Calculated properties

Formula	Space group	System	Theory	Remark	Result
Mg$_{2}$Cd$_{3}$SSe$_{4}$ (11$\bar{2}$0) surface	R3m	8.4 Å thick	HSE06	-	CBM depth below vacuum 3.73 eV
NaNi$_{2}$In$_{2}$	P$\bar{1}$	-	PET-OMat-S (machine-learned potential)	-	bulk modulus K 51 GPa
Ag2CuSnSe4	I-4	gold atom occupying a copper lattice site, 1/4 substitution	rev-vdW-DF2	doubtful: it includes the strain energy of another functional's geometry	substitution energy 0.70 eV
FeAlSi	I4mm	neutral Fe antisite on the Si site, periodic cell with 27 atoms	PBEsol+DMFT	-	maximum PM-phase persistent d-shell moment 2.114 μB; maximum instantaneous local moment of a d shell 2.385 μB
ScNi$_{2}$Ge$_{3}$	I4/mmm	-	PBEsol	-	theoretical energy band gap 0.00 eV
TaNb$_{5}$C$_{6}$	P$\bar{3}$m1	-	HISS	-	density of states within about 0.4 eV of the Fermi energy 0.262 states/eV per atom
HfNb2VN4	P3m1	(11-20) surface, 7.4 Å film	PET-OMat-S (machine-learned potential)	-	surface energy σ 2.03 J/m²
ordered Mg$_{2.5}$Zn$_{0.5}$N$_{2}$	Pmmn	C-for-N substitution (6-fold site), substitution level 1/16	PBEsol	-	total magnetic moment per cell 1 μB; maximum spin magnetic moment on a single atom 0.406 μB